First-principles data

| Formula | Space group | Case | Theory | Remark | Result |
|---|---|---|---|---|---|
| (0001) D019 Mg0.25Cd0.75 surface | #194 | 7.6 Å film | r²SCAN | doubtful | density of states within about 0.2 eV of the Fermi level 0.358 states/eV per atom |
| (110) intermetallic ZrCrRu2 surface | #123 | 8.9 Å film | PBEsol | - | density of states within about 0.2 eV of the Fermi level 1.306 states/eV per atom; spin polarisation near the Fermi level 41.51 %; largest spin moment on one atom 2.425 μB |
| molybdenum nickel phosphide Mo2Ni3P | #194 | (10-10) face, 8.1 Å film | LDA | - | density of states within about 0.2 eV of the Fermi level 1.068 states/eV per atom |
| titanium iridium silicide TiIrSi2 | #26 | (010) face, 4.6 Å film | PBEsol | - | density of states within about 0.2 eV of the Fermi level 0.739 states/eV per atom |
| (100) Ge2SiC surface | #31 | 6.2 Å film | r²SCAN+SOC | - | density of states within about 0.2 eV of the Fermi level 0.203 states/eV per atom |
| (11-20) intermetallic NiAl2 surface | #164 | 11.1 Å film | LDA | doubtful | density of states within about 0.2 eV of the Fermi level 0.511 states/eV per atom |
| TiGeSb | #129 | - | PBEsol | - | density of states within about 0.2 eV of the Fermi level 0.438 states/eV per atom |
| ordered Ca0.25Sr0.75 | #221 | - | PBE | - | density of states within about 0.2 eV of the Fermi level 1.264 states/eV per atom; mean Fermi velocity 2.870 10⁵ m/s |
| (010) ordered Ta0.5Nb0.5P surface | #25 | 14.9 Å film | r²SCAN | - | density of states within about 0.2 eV of the Fermi level 0.347 states/eV per atom |
| lanthanum manganese arsenide LaMnAs | - | thin (100)-oriented layer, about 8 Å thick (on the ordered crystal's own axes), with Y for the outermost La | PBE | - | density of states within about 0.2 eV of the Fermi level 0.876 states/eV per atom; spin polarisation near the Fermi level -30.41 %; largest spin moment on one atom 2.123 μB |
| hafnium zirconium titanium nitride HfZr2Ti3N6 | #12 | (100) face, 9.3 Å film | PBEsol | - | density of states within about 0.2 eV of the Fermi level 0.384 states/eV per atom |
| (11-20) intermetallic LiRh surface | #187 | 3.9 Å film | PBE | doubtful | density of states within about 0.2 eV of the Fermi level 1.234 states/eV per atom |
| (100) intermetallic LiAg3 surface | #139 | 3.9 Å film | PBE+D4 | doubtful | density of states within about 0.2 eV of the Fermi level 0.194 states/eV per atom |
| intermetallic Zr2Fe | #140 | - | LDA | - | density of states within about 0.2 eV of the Fermi level 1.010 states/eV per atom |
| (100) intermetallic Ta2WMo2 surface | #12 | 13.0 Å film | PBEsol | - | density of states within about 0.2 eV of the Fermi level 0.701 states/eV per atom |
| Ta3Ge2Si4 | #5 | - | PBE | - | density of states within about 0.2 eV of the Fermi level 0.380 states/eV per atom |